DFT results

Crystal; System; Functional; Remark; Closest approach of the molecule's Cl to any surface H atom [Å]; Closest approach of the molecule's Mo to any surface O atom [Å]; Δz of the precursor's Mo from the undisturbed layer's top heavy atom, positive above it [Å]; net Bader charge of the adsorbed molecule [e]
a-Al2O3 with an OH site density of 7.2 sites/nm²; "MoCl5 adsorbed on a full inhibitor layer of hexafluoroacetylacetone (enol) (bound by Hhfac + OH* → C5HO2F6* + H2O; 2.7 per nm²), less one molecule per cell,, supercell area of 1.11 nm²"; r2SCAN+rVV10; "one patch of a glass that a learned potential made; the slab has a lower form"; 2.30; 2.17; -2.1; -0.10